Crystal & Symmetry & Theory & E$_{form}$ [eV atom⁻¹] \\
\hline
ScHfCo$_2$ & Fm$\bar{3}$m, #225 & r²SCAN & -0.38 \\